{"compound": "silicon(IV) oxide", "space_group": "P6_322, hexagonal", "system": "Se at the Si position, 1 out of 12", "method": "r2SCAN", "a-axis length [Å]": 4.982, "unit-cell parameter c [Å]": 8.807, "mean dopant–neighbour distance over the 4 closest atoms [Å]": 1.899, "volume change per atom [%]": 0.146}
{"compound": "Ni6CuIn5", "space_group": "P-6m2", "system": "Ga substituting for In (site 2 of 4), 1 in 15", "method": "r2SCAN", "density of electronic states g(E) within roughly 0.4 eV on either side of the Fermi level [states/eV per atom]": 0.515}
{"compound": "diplatinum silicide", "space_group": "P31m, trigonal", "system": "Zn at the Pt position (11-fold site), 1 out of 18", "method": "PET-OMat-S (machine-learned potential)", "substitutional energy [eV]": 0.23}
{"compound": "Ga3AlAs2Sb2", "space_group": "Cm, monoclinic", "system": "(010) slab, slab thickness = 8.4 Å", "method": "r2SCAN", "conduction band minimum below the vacuum level [eV]": 3.93}
{"compound": "CaIrGaAl", "space_group": "R3m", "method": "r2SCAN", "E_form [eV per atom]": -0.68}
{"compound": "BeOsSi", "space_group": "I4mm, tetragonal", "system": "(100) slab, slab thickness = 8.9 Å", "method": "r2SCAN", "mean nearest-neighbour distance [Å]": 2.361, "geometric slab thickness excluding atomic radii [Å]": 7.331, "shortest nearest-neighbor distance [Å]": 2.264}
{"compound": "ZrPt6Ag", "space_group": "P4/mmm, tetragonal", "method": "r2SCAN", "E_form [eV per atom]": -0.59}
{"compound": "Al2SiS", "space_group": "I-42d, tetragonal", "system": "(110) slab, slab thickness = 7.8 Å", "method": "PBEsol", "IP [eV]": 5.13}
{"compound": "Sn3Ge2SiN8", "space_group": "R3m", "system": "neutral N vacancy (site 4 of 4), 56-atom cell", "method": "HSE06", "remark": "doubtful", "net spin magnetisation per cell [μ_B]": 1}
{"compound": "CsAuTe2Se", "space_group": "C2/c, monoclinic", "system": "neutral vacancy on the Cs sublattice, relative to the pure elements, supercell of 40 atoms", "method": "PET-MAD-S 1.6 (machine-learned potential)", "formation energy E_f [eV]": 3.09}
{"compound": "Fe5Ga", "space_group": "C2/m, monoclinic", "system": "(100) slab, slab thickness = 10.3 Å", "method": "PBEsol", "density of electronic states g(E) within roughly 0.2 eV on either side of the Fermi level [states/eV per atom]": 0.877, "spin polarization near E_F [%]": -23.14, "maximum local spin moment [μ_B]": 2.623}
{"compound": "YWN3", "space_group": "Ama2", "method": "HSE06", "calculated E_gap [eV]": 2.51}
{"compound": "La6BiSe5", "space_group": "C2/m", "system": "S substituting for Se (site 1 of 3), 1 in 15", "method": "HSE06", "remark": "doubtful: it includes the strain energy of another functional's geometry", "substitutional energy [eV]": -0.25}
{"compound": "zircon-type hafnium(IV) silicate", "system": "Sn at the Hf position, 1 out of 6", "method": "r2SCAN0", "calculated widest DOS gap near the Fermi level E_F [eV]": 6.440, "calculated energy gap between occupied and unoccupied states [eV]": 6.440, "measured": "undoped HfSiO4 (amorphous): band gap 6.0 eV"}
{"compound": "K2TaNbO6", "space_group": "I4mm", "system": "V substituting for Nb, 1 in 4", "method": "MS1", "remark": "doubtful: it includes the strain energy of another functional's geometry", "substitutional energy [eV]": 1.95}
{"compound": "Ti5Rh4Pt", "space_group": "P4/mmm, tetragonal", "method": "r2SCAN", "a-axis length [Å]": 2.927, "unit-cell parameter c [Å]": 17.36, "mass per unit volume [g/cc]": 9.446, "mean nearest-neighbour distance [Å]": 2.678, "shortest nearest-neighbor distance [Å]": 2.638}
{"compound": "La2VIr4Si3", "space_group": "P-4m2, tetragonal", "system": "neutral Ir self-interstitial, 30 atoms/cell", "method": "r2SCAN", "density of electronic states g(E) within roughly 0.4 eV on either side of the Fermi level [states/eV per atom]": 0.516, "maximum local spin moment [μ_B]": 0.974}
{"compound": "V3Mo2Rh", "space_group": "P4/mmm", "system": "(110) surface, 6.4 Å film", "method": "SG4", "remark": "doubtful: it includes the strain energy of another functional's geometry", "surface energy γ [J/m2]": 2.95}
{"compound": "Au2BrI", "space_group": "P4_2cm, tetragonal", "system": "sheet, thickness 1 layer", "method": "LDA", "remark": "doubtful: it includes the strain energy of another functional's geometry", "E_form [eV per atom]": -0.16}
{"compound": "Sc3IrO", "space_group": "R-3c, rhombohedral", "system": "(10-10) slab, slab thickness = 7.0 Å", "method": "r2SCAN+D3(BJ)-ATM", "electron work function [eV]": 3.14}
{"compound": "RhGaSe3", "system": "neutral vacancy on the Se sublattice (next to 1 Ga and 3 Rh) in a sheet, 20 atoms/cell", "method": "r2SCAN", "remark": "doubtful", "conduction band minimum below the vacuum level [eV]": 4.53}
{"compound": "Ni6Zn2Ge", "space_group": "P-62m", "system": "(10-10) surface, 11.7 Å film", "method": "PBEsol", "surface energy γ [J/m2]": 2.01}
{"compound": "CuAu-ordered Ga2AsSb", "space_group": "P-4m2", "system": "neutral As vacancy, 32-atom cell, from the pure elements", "method": "LDA", "remark": "doubtful: it includes the strain energy of another functional's geometry", "formation energy E_f [eV]": 3.37}
{"compound": "Ba4O3", "space_group": "P-43m, cubic", "system": "Se at the O position, 1 out of 12", "method": "r2SCAN", "a-axis length [Å]": 6.151, "mean dopant–neighbour distance over the 4 closest atoms [Å]": 3.094, "volume change per atom [%]": 4.520}